PBEsol on HSE06 geometries predicts that a Se-on-O substitution (Se_O) in cubic In2O3 (charge +1, spin 1/2, about C1 symmetry, nucleus: In with 5 O at 2.09 to 2.24 Å and 1 Se at 2.90 Å, 2.9 Å from the atom with the most spin) (remark: this charge is never the stable one; the sign means little, as η is near 1) has a ¹¹⁵In nuclear quadrupole coupling constant of 133 MHz.
HSE06 predicts that In on Hf's site next to interstitial Cu in monoclinic HfO2 (P21/c) (charge -1, spin 1/2, about C1 symmetry, nucleus: In with 7 O at 2.16 to 2.34 Å and 1 Cu at 2.58 Å, part of the defect, 2.58 Å from the atom with the most spin) (remark: this charge is never the stable one) has a ¹¹⁵In nuclear quadrupole coupling constant of -81.4 MHz, a quadrupolar asymmetry parameter ηQ of 0.73, an integrated spin magnetization in the atom's Voronoi volume of 0.001 electrons and a PAW-sphere s spin population of the atom of 0.001 electrons.
PBEsol on HSE06 geometries gives the Zn–In complex (Zn_Ga–In_Ga) in monoclinic Ga2O3 (charge 0, spin 1/2, on the Ga site with 4 O at a mean 1.84 Å and the Ga site with 6 O at a mean 2.00 Å, about Cs symmetry, nucleus: In with 6 O at 2.07 to 2.20 Å, part of the defect, 3.7 Å from the atom with the most spin) a ¹¹⁵In nuclear quadrupole coupling constant of 116 MHz and an integrated spin magnetization in the atom's Voronoi volume of 0.000 electrons.
r2SCAN on HSE06 geometries gives the W–Mg complex (W_In–Mg_Zn) in indium gallium zinc oxide InGaZnO4 (P2/m) (Ga and Zn ordered in rows, charge +2, spin 1/2, on the In site with 6 O at a mean 2.19 Å, about C1 symmetry, nucleus: In with 6 O at 2.13 to 2.29 Å, 3.35 Å from the atom with the most spin, mean of 2 alike) (remark: sensitive to the k-mesh) a ¹¹⁵In nuclear quadrupole coupling constant of 157 MHz and an integrated spin magnetization in the atom's Voronoi volume of 0.018 electrons.
r2SCAN on HSE06 geometries gives the In–Cd complex (In_Ga–Cd_Ga) in wurtzite GaN (P63mc) (charge 0, spin 1/2, about Cs symmetry, nucleus: In with 4 N at 2.10 to 2.11 Å, part of the defect, 5.15 Å from the atom with the most spin) a ¹¹⁵In nuclear quadrupole coupling constant of 45.9 MHz and an integrated spin magnetization in the atom's Voronoi volume of 0.002 electrons.